First-principles data

1. pseudobrookite Sc₂TiO₅: r²SCAN stabilisation energy of the self-trapped hole relative to the delocalised hole 0.581 eV, STH level depth 1.92 eV
2. orthorhombic Ta₂VB₄ in Immm, #71: GGA-PBEsol total magnetic moment per atom 0.00 Bohr magnetons per atom